Simulation summary

ErPdAsP in P4/nmm
functional: PBEsol+SOC
D(E) averaged from about 0.2 eV below to about 0.2 eV above E_F: 1.846 states/eV per atom
maximum site-projected spin moment: 2.391 μB
maximum magnitude of the site-projected orbital moment: 3.232 μB

tetragonal TiNb₄Mo₅(101) in No. 123, 12.5 Å film
functional: HISS
calculated energy gap: 0.00 eV

triclinic MoFeCo₃ in No. 1
functional: DFT-PBEsol
remark: doubtful: it relaxed to a cell whose proportions differ from the given one's by over 8%
volume: 11.3 Å^3/atom

LaScNi10 in Pmmm, neutral Ni vacancy (site 2 of 5), 24-atom cell
functional: DFT-r2SCAN
D(E) averaged from about 0.4 eV below to about 0.4 eV above E_F: 0.903 states/eV per atom
spin polarization near the Fermi level: -50.24 %
net magnetic moment of the simulation cell (spin only): 6.986 μB
maximum site-projected spin moment: 0.593 μB

tetragonal CoAg₃Zn₄(110) in No. 123, 10.1 Å film
functional: DFT (LDA)
remark: doubtful: it includes the strain energy of another functional's geometry
surface energy σ: 1.84 J/m2

Ti5Te4 in I4/m, Pt substituting for Ti (12-fold site), 1 in 15
functional: DFT-r2SCAN
D(E) averaged from about 0.4 eV below to about 0.4 eV above E_F: 0.829 states/eV per atom

Mn3Ga4 in R-3m, (10-11) surface, 7.1 Å film
functional: HISS
calculated energy gap: 0.00 eV

orthorhombic Rh₆Zn₅B(010) in No. 71, 8.9 Å film
functional: DFT-HSE06
D(E) averaged from about 0.2 eV below to about 0.2 eV above E_F: 0.352 states/eV per atom

monoclinic ordered Hf₀.₅Zr₀.₅Se₁.₅Te₀.₅ in No. 12, ultrathin sheet, 3 layers
functional: DFT (LDA)
remark: doubtful
electron work function: 5.43 eV

PdCu₄Zn₅, thin film exposing the (110) face, about 8 Å thick, with Cd for the outermost Zn
functional: DFT-PBEsol
mean distance to the closest neighbouring atom: 2.532 Å
distance between the outermost atomic planes: 7.486 Å
nearest-neighbour distance from a substitution site to the rest of the slab: 2.663 Å

Au3InGaSb in P21/m, (001) surface, 8.1 Å film
functional: rev-vdW-DF2
D(E) averaged from about 0.2 eV below to about 0.2 eV above E_F: 0.355 states/eV per atom

Cd5Zn2S6Se in R3m, neutral Cd vacancy (site 2 of 5), 42-atom cell, from the pure elements
functional: r2SCAN+rVV10
remark: doubtful: it includes the strain energy of another functional's geometry
defect formation energy: 4.56 eV